Computed values

Mo_i in amorphous Na2Si2O5, charge state +2, averaged over cells
functional: r²SCAN+rVV10 on r²SCAN geometries
remark: not checked against measurements; a learned potential made the glass; a lower path may be missing
migration barrier over 10 Å from the lowest-energy site: 2.36 eV

H interstitial in amorphous Ga-Zn-O (Ga:Zn = 1:5), structure 2, 150 atoms per cell
functional: DD-PBE0
remark: a learned potential made the glass; the activation energy is too high, to judge by measurements
long-range diffusion barrier relative to the most stable site, q = +1: 1.74 eV

clean Si(001)-2×1 terminated by a monolayer of Ge, neutral N atom on Si's site, A = 2.36 nm² per surface cell
functional: HSE06-D3(BJ)//r²SCAN+rVV10
remark: r2SCAN+rVV10 missed its lab check; includes a rearrangement of the surface; its electronic state is in doubt
segregation energy from the ninth to the second atomic layer, negative if favourable: -0.98 eV
layer-9-to-layer-3 segregation energy, beneath-dimer-row position, negative values favour segregation: -1.10 eV

chlorine-doped c-SrTiO3 (Pm-3m) (Cl on 2.08% of O sites, 1.0×10²¹ Cl atoms per cm³), without spin-orbit coupling, periodic arrangement of neutral dopant atoms, undoped bulk r2SCAN cell dimensions
functional: HSE06 on r²SCAN geometries
remark: not checked against measurements; forms that distort the whole host were lower
shift of the valence band maximum on doping, referenced to the host atomic cores: -0.054 eV
Bloch spectral weight of the VB edge: 96 %
fraction of the valence band edge state on chlorine: 1.4 %
shift of the conduction band minimum on doping, referenced to the host atomic cores: 0.023 eV
unfolded weight at the conduction band edge E_c: 96 %
Cl-projected weight of the conduction-band edge: 0.2 %

GaN, F-Sc pair (F_N–Sc_Ga), N↑ − N↓ equivalent to 0 μB at q = +2 and 1 μB at q = +1
functional: hybrid DFT (HSE06)
remark: one charge is never the lowest (negative U); such values missed their lab check
energy released on relaxing charge state +2 from the equilibrium geometry of charge state +1 to its own: 1.49 eV

Sn-O cleavage reaction in the wet etch of Sn silicate by aqueous OH⁻ (model cluster SnF3-OSi(OH)3), 3 extra explicit H2O, [etchant] = 1 M, hydrolysis pathway
functional: ωB97M-V/C-PCM//B3LYP-D4
remark: this method missed its lab check; includes the metal's uptake of water; the metal may hold too few waters; forms with a further bridge, which can be much lower, were left out
G(reactant complex) − G(separated reactants) at 25 °C: -225.5 kJ/mol
Gibbs energy of activation Δ‡G from separated reactants (tin–oxygen bond cleavage, T = 25 °C): -174.0 kJ/mol
ΔG(separated reactants → product complex) at 25 °C: -215.4 kJ/mol

ZrBr4/SiH4 thermal ALD of ZrSi2 on the Si-terminated ZrSi2(021) surface (axes c < a < b), doses: 10 Pa for 2 s then 100 Pa for 10 s, with 5 s purges
functional: a mean-field microkinetic model on r²SCAN+rVV10//rev-vdW-DF2 (worse than guessing on published processes)
remark: this model missed its lab check; some by-products' volatility is assumed; no growth of ZrSi2; that may be false, as this functional puts deposition too far uphill; not yet steady
net growth per cycle (GPC) of Si at 100 °C: 0.015 atoms/nm²
net growth per cycle (GPC) of Zr at 100 °C: 0.00 atoms/nm²

180° domain wall of (010) orientation in HfO2 in its polar orthorhombic Pca2_1 structure, Pbca-type wall, reversed tetragonal mode, unshifted polar layers, under -1.5% a-axis and 0% b-axis strain
functional: HSE06 on r²SCAN+rVV10 geometries
remark: not checked against measurements
domain wall energy: -35.6 mJ/m²
rigid-wall hopping barrier for one step, O staying in its cation tetrahedron: 496.0 mJ/m²

normal As-As bond with an extra S atom near the Al2O3/In0.5Ga0.5As(001) interface with As termination, at a depth of 1.2 Å in In0.5Ga0.5As, measured from interface 1 between its upper As-terminated (001) face and Al2O3
functional: hybrid DFT (HSE06)
remark: one site in one model; the passivant doesn't stay bonded at the defect; includes a wider rearrangement of the stack; not checked against measurements
passivation reaction energy (negative if exothermic) exchanging atoms with orthorhombic S8 (Fermi level at mid-gap of In0.5Ga0.5As): -0.52 eV
passivation reaction energy (negative if exothermic) from H2S, releasing H2 (Fermi level at mid-gap of In0.5Ga0.5As): -0.10 eV

RhSi (#62), randomly distributed substitutional Rh on Si sites, 12.0 defects per 100 lattice sites, i.e. 24% of the Si sublattice
functional: DFT (PBEsol)
remark: the lattice partly rebuilt itself on relaxing; a cell changed shape, which a film might not allow; not fully relaxed
crystal density: 9.15 g cm⁻³
(V − V_perfect)/V_perfect at equal number of lattice sites (uncertainty ≥ 0.5 pp): 0.0 %

beta-Ga2O3 (C2/m), Si on Ga's site next to Zn on Ga's site, in its lowest form at each charge
functional: DFT (r2SCAN)
remark: not checked against measurements
algebraically smallest eigenvalue of P_ij, the elastic dipole tensor, in the 0 charge state (positive if the crystal expands): -3.9 eV
middle principal value of the elastic dipole tensor P_ij at q = 0 (positive = expands the crystal): -2.6 eV
maximum eigenvalue of the elastic dipole tensor P_ij for q = 0 (positive = expansive): -2.0 eV

amorphous SiO2 surface with an OH density of 4.1 nm⁻², reaction O-H* + O-B(OH)2* → (O)2B(OH)* + H2O (condensation; following O-H* + BCl3 → O-BCl2* + HCl and then O-BCl2* + H2O → O-BCl(OH)* + HCl and then O-BCl(OH)* + H2O → O-B(OH)2* + HCl; the grafted B is bonded to one O of the surface), A = 1.45 nm² per surface cell
functional: ωB97M-V//r²SCAN+rVV10 with a CCSD(T) cluster correction
remark: not checked against measurements; one patch of a glass that a learned potential made
ΔE_rxn (separated products): 0.30 eV
energy change of reaction up to the adsorbed products: -0.12 eV
desorption energy of the gaseous product: 0.41 eV

freestanding (111) film of orthorhombic TiO2 (brookite, space group Pbca) with a thickness of 4 cation layers, indexed in a 9.2 × 5.4 × 5.1 Å basis, double-sided H2O adsorption, 4 per side per 74 Å² cell
functional: r²SCAN on r²SCAN+rVV10 geometries
remark: the same calculation in r2SCAN+rVV10 missed its lab check
surface energy (mean of both faces, relative to the crystal and free H2O at 0 K): 0.0 J/m²
average adsorption energy E_ads per H2O molecule, referenced to the clean slab (negative if favourable): -1.181 eV

product adduct in the gas-phase ligand-exchange reaction of InH2F with BH3 to give InH3 and BH2F, multiplicity: singlet
functional: ωB97M-V//ωB97X-D3(BJ)
remark: not checked against measurements
H − H(separated reactants) at 298 K: -126.1 kJ/mol

ScF3(100) at its fivefold site, ligand transfer F* + GeCl4 → Cl* + GeFCl3, which hands Cl to a top Sc atom (originally bonded to 5 F), surface area of 1.62 nm² per cell
functional: r²SCAN+rVV10
difference in zero-point energy between the transition state and the adsorbed state (TS minus adsorbed): 0.00 eV
zero-point energy correction to the transition-state energy, relative to the separated reactants: 0.02 eV
zero-point energy contribution to the adsorption energy prior to reaction: 0.03 eV
zero-point energy correction to the reaction energy, from separated reactants to separated products: 0.01 eV

dissociation of adsorbed CH3CH2CH2 into adsorbed CH3CH2CH and H on the Si/Ti-terminated Ti5Si3(0001) surface
functional: harmonic transition-state theory on rev-vdW-DF2
remark: this method missed its lab check on barriers; the program warned about an electronic state; the barrier may be too low, as DFT didn't follow the whole path
log10 of the rate constant of the forward reaction in s⁻¹ at 200 °C: 4.5
log10 of the rate constant of the forward reaction in s⁻¹ at 300 °C: 6.1
log10 of the rate constant of the forward reaction in s⁻¹ at 400 °C: 7.2
base-10 logarithm of the per-site reverse rate constant in s⁻¹ at 300 °C and unit coverages: -1.8